monoclinic ZrO2, pair made of a substitutional Ti impurity at the Zr site and the O self-interstitial, charge state +1, C1 symmetry by PBEsol at r2SCAN's lattice => bond length O-O (at the defect) 1.377 Å
ferroelectric orthorhombic HfO2, pair made of a substitutional Ti impurity at the Hf site and the O self-interstitial, C1-symmetric defect at the 3-fold O site, q = 0 by RPBE at r2SCAN's lattice (remark: the structure may be metastable in r2SCAN) => bond length O-O (at the defect) 1.449 Å